Calculated properties

RS-DDH gives a neutral V$_\text{Si}$ center (site 1 of 2) in SnGeSi$_2$O$_8$ in P2 (supercell of 24 atoms) a calculated gap between filled and empty levels of 2.575 eV, a net spin moment of the cell of 4 μB and a largest spin moment on one atom of 0.770 μB.
PET-OMat-S (machine-learned potential) predicts that an Au$_\text{Mg}$ center (8-fold site) in Mg$_5$Zn$_3$ in P6$_3$/mcm (1/20 substitution) has a substitution energy of -0.80 eV.